{"compound": "bare α-Al2O3(0001)", "system": "F atom (in F3S; bonded to S; F-S 1.56 Å; one of 2 alike) of reacted SF4 (split into F3S (on O) and F (on Al)), coverage 0.73 per nm²", "method": "r2SCAN ΔSCF on r2SCAN+rVV10 geometries", "remark": "its lab check passed, but had no case like this; other products may be lower; less sure, as electrons probably drifted into a level that the hole pulls down", "F 1s binding energy (referenced to the vacuum level of the adsorbate-free surface, calibrated to one measured line) [eV]": 693.04}
{"compound": "AlN(0001) surface with three F atoms per four surface Al atoms", "system": "surface F atom (bonded to Al, and to Hf of the adsorbate; 0.2 Å below the adsorbate-free surface's top heavy atom; one of 2 alike) beside intact adsorbed Hf(NMe2)4, coverage 1.00 × 10¹⁴ cm⁻²", "method": "r2SCAN ΔSCF on r2SCAN+rVV10 geometries", "remark": "its lab check passed, but had no case like this; the slab has an unscreened polarization field; partly dissociated, with a bond stretched by over 18%; the slab's own field lowers the top's lines by roughly 0.55 eV against the substrate's; a bond of the surface opens", "F 1s binding energy (referenced to the vacuum level of the adsorbate-free surface, calibrated to one measured line) [eV]": 692.29}
{"compound": "clean m-HfO2(-111)", "system": "F atom (bonded to Si; F-Si 1.58 Å) of intact adsorbed SiF4, coverage 0.76 × 10¹⁴ cm⁻²", "method": "HSE06 ΔSCF on r2SCAN+rVV10 geometries", "remark": "its lab check passed, but had no case like this; at best metastable, as a reacted form is lower", "F 1s binding energy (referenced to the vacuum level of the adsorbate-free surface, calibrated to one measured line) [eV]": 691.55}
{"compound": "pristine (010) facet of Pnma NiSi (smallest lattice constant b)", "system": "F atom (in F4Ta; bonded to Ta; one of 3 alike) of reacted TaF5 (split into F4Ta (on Si) and F (on Si)), coverage 0.89 × 10¹⁴ cm⁻²", "method": "PBEsol ΔSCF on r2SCAN+rVV10 geometries", "remark": "its lab check passed, but had no case like this; the thin slab distorts; the surface is metastable, as it has a lower form; other products may be lower", "F 1s binding energy (referenced to the Fermi level, calibrated to one measured line) [eV]": 685.16}
{"compound": "Si(100)-(2×1):H,NH2 with one of each on every dimer and all NH2 along the same edge of the row", "system": "F atom (bonded to Si; 1.6 Å above the adsorbate-free surface's top heavy atom) of intact adsorbed SiF4, coverage 0.85 × 10¹⁴ cm⁻²", "method": "HSE06 ΔSCF on r2SCAN+rVV10 geometries", "remark": "its lab check passed, but had no case like this", "F 1s binding energy (referenced to the vacuum level of the adsorbate-free surface, calibrated to one measured line) [eV]": 690.09}
{"compound": "hexagonal La2O3 with a bare (0001) surface", "system": "F atom (bonded to Mo; one of 3 alike) of intact adsorbed MoF6, coverage 0.83 × 10¹⁴ cm⁻²", "method": "PBEsol ΔSCF on r2SCAN+rVV10 geometries", "remark": "its lab check passed, but had no case like this; partly dissociated, with a bond stretched by over 18%; at best metastable, as a reacted form is lower; a bond of the surface opens; a little less sure, as it converged slowly", "F 1s binding energy (referenced to the vacuum level of the adsorbate-free surface, calibrated to one measured line) [eV]": 689.43}